Computed values

α-Ga₂O₃, Ga-site Ni, q = -1, S = 2/2, n_def = 1×10²⁰ cm⁻³, without phonon–carrier scattering, orientational average | PBEsol (partly with r²SCAN force constants) + T-matrix and Boltzmann transport (remark: the same calculation in r2SCAN missed its lab check on dopants that give free carriers; the defect's scattering is probably a little low; leaves out scattering by the defect's spin or reorientation) | phononic thermal conductivity kph at 200 K: 25.4 W m-1 K-1 | phononic thermal conductivity kph at 400 K: 10.7 W m-1 K-1 | phononic thermal conductivity kph at 600 K: 6.99 W m-1 K-1